DFT results

Formula & Space group & Case & Method & Remark & Result \\
\hline
MgHgTe$_2$ & Pmn2$_1$ & substitutional In on the Hg site, 1/8 substitution & DFT-LDA & - & theoretical widest band gap in the vicinity of the Fermi level 0.462 eV; theoretical E$_{gap}$ (HOMO-LUMO) 0.000 eV \\
V$_4$CrTe$_4$ & I4/m & - & r²SCAN & - & direction-averaged hole mass m$_h$ (harmonic mean) 0.506 m_0 \\
BaCo2Ga9 & P6/mmm & neutral Xe interstitial, 24-atom cell, from the pure elements & HSE & doubtful: it includes the strain energy of another functional's geometry & defect formation energy 8.7 eV \\
GaAl4N2P3 & I-4m2 & Pb substituting for Al (site 1 of 2), 1 in 20 & r²SCAN & - & theoretical E$_{gap}$ (HOMO-LUMO) 0.000 eV \\
AgSbSeS$_2$ & Cm & - & r2SCAN+D3(BJ) & doubtful: it includes the strain energy of another functional's geometry & enthalpy of formation -0.2 eV/atom \\
Mg2Zn3Al2 & - & (010) film, about 10 Å thick (on the ordered crystal's own axes), with Ag for the outermost Mg & r²SCAN & doubtful & DOS near E$_F$ (about ±0.2 eV) 0.403 states/eV per atom \\
(100) CoNi$_3$ surface & Imm2 & 3.7 Å thick & r²SCAN & - & maximum site-projected spin moment 2.195 Bohr magnetons \\
(110) BaIrIn$_2$ surface & Cmcm & 4.1 Å thick & r2SCAN+D3(BJ)-ATM & - & surface energy γ 0.9 J m-2 \\